InGaZnO4 (amorphous, quench rate = 3 K/ps), O atom (bonded to 1 In, 1 Ga and 1 Zn; 2.83 Å from the defect) at interstitial H (charge +1; as a hydroxyl; nearest metals Zn at 2.4 Å, Zn at 2.5 Å, In at 2.6 Å, Ga at 2.9 Å and In at 3.0 Å) by r2SCAN (remark: such values missed their lab check; a learned potential made the glass; includes a lasting rearrangement of the glass) → ¹⁷O QCC (C_Q) -4.85 MHz, EFG tensor asymmetry 0.78